{"compound": "Heusler LiAg2In", "method": "r²SCAN + SOC", "remark": "not checked against measurements", "Drude plasma frequency squared, (ħω_p,D)² [eV²]": 68.7}
{"compound": "OH-terminated α-cristobalite SiO2(101) bearing 4.9 single Si–OH groups per square nanometer", "system": "C atom (in C7H13HfN2; bonded to 3 H and N; one of 2 alike) of the adsorbed product of the step O-Hf(C5H5)(NMe2)2* + NH3 → O-Hf(C5H5)(NH2)(NMe2)* + HNMe2 (earlier: HfCp(NMe2)3 binds at O-H and loses NMe2 as HNMe2), coverage 0.61 per nm²", "method": "PBEsol ΔSCF on r²SCAN+rVV10 geometries", "remark": "its lab check passed, but had no case like this; the product may have lower forms", "C 1s BE (vs. E_vac of the adsorbate-free surface, one-point calibration to experiment) [eV]": 291.16}
{"compound": "V_O defect in amorphous In-Ga-Zn oxide, In/Ga/Zn = 10/1/1", "system": "mean over samples", "method": "DD-PBE0", "remark": "a learned potential made the glass; not checked against measurements", "activation energy for long-range migration out of the deepest trap site, charge +2 [eV]": 1.29}
{"compound": "magnesium replacing one aluminum atom in the outermost layer of the (110) surface of CoAl terminated by aluminum and cobalt", "method": "rev-vdW-DF2", "remark": "this method missed its lab check on pure metals", "formation energy of substitutional Mg on the Al site (referenced to the elemental solids) [eV]": 0.91, "E_seg (vs. equivalent site 4.1 Å deep, negative when this site is preferred) [eV]": -0.57}
{"compound": "gas-phase reaction HfEt4 + H2S → HfEt3(SH) + C2H6", "method": "ωB97M(2)//PBE0-D3(BJ)", "remark": "not checked against measurements", "reaction enthalpy at 298 K [kJ mol⁻¹]": -153.5}
{"compound": "NH2NH adsorbed on Mo(111)", "method": "optB88-vdW//rev-vdW-DF2", "remark": "the same calculation in rev-vdW-DF2 missed its lab check", "formation energy w.r.t. NH3(g) + H2(g) [eV]": -0.19}
{"compound": "decomposition of chemisorbed or physisorbed SiH3 to surface-bound SiH2 and H on Co/Si-terminated CoSi(100)", "method": "RPBE//rev-vdW-DF2", "remark": "not checked against measurements", "reaction energy with each species adsorbed separately [eV]": 0.06}
{"compound": "aluminum nitride", "system": "vacancy–H defect pair (V_{N}–H_{i}), charge +1, spin 1/2, about C1 symmetry, nucleus: Al with 4 N at 1.88 to 1.90 Å, 3.02 Å from the atom with the most spin", "method": "r²SCAN on HSE06 geometries", "remark": "this charge is never the stable one", "²⁷Al quadrupolar coupling constant [MHz]": -1.93, "Voronoi atomic spin population ρ [electrons]": 0.006}